Simulation summary

| formula | space group | case | method | density of states within about 0.2 eV of the Fermi energy [states/eV per atom] |
|---|---|---|---|---|
| Sc7Co2S2 | Imm2 | (010) surface plane, 20.3 Å slab | LDA | 0.940 |